Simulation summary

amorphous SiYAlON (18 at.% Si, 12.4 at.% Y, 9.6 at.% Al, 42 at.% O and 18 at.% N); r2SCAN+rVV10 (remark: a learned potential made the glass); density (d): 3.690 g/cm^3; modulus of elasticity: 123 GPa; cation coordination number (mean): 4.82; mean bond length ⟨d⟩: 1.986 Å; energy of formation from the elements: -2.70 eV atom⁻¹
amorphous In/Zn-doped Ga₂O₃ (10 cation % In and 9 cation % Zn); r2SCAN with HSE06's shift (remark: a learned potential made the glass); refractive index (633 nm): 1.916